DFT results

Task: estimate the PBE result for tetragonal ordered NaCaAs0.5Sb0.5 in P4mm (remark: without LO-TO splitting).
Answer: highest zone-center phonon 216 cm-1

Task: estimate the PET-MAD-S 1.6 (machine-learned potential) result for rhombohedral Bi2Mo3Zr3 in R32 (remark: without LO-TO splitting).
Answer: highest zone-center phonon 212 cm-1